tantalum nitride (Ta4N5) (I4/m), Cd replacing Ta (Cd_{Ta})
functional: DFT (r2SCAN)
Cd Bader charge: 1.16 e
Cd magnetic moment: 0 μ_B
trace of the relaxation volume tensor: 6.6 Å³
d_min(Cd-N): 2.22 angstrom

intermetallic Mo3Al (Pm-3n), Cd diffusion via vacancies, on the Mo sublattice, in a pair with one Mo vacancy
functional: DFT (r2SCAN)
Bader charge of Cd in the lowest-energy configuration: -0.32 e
local magnetic moment on Cd in the most stable configuration: 0 μ_B
defect relaxation volume in the ground state: -0.1 Å³
shortest Cd–Al interatomic distance in the most stable configuration: 2.67 angstrom
shortest Cd–Mo interatomic distance in the most stable configuration: 2.88 angstrom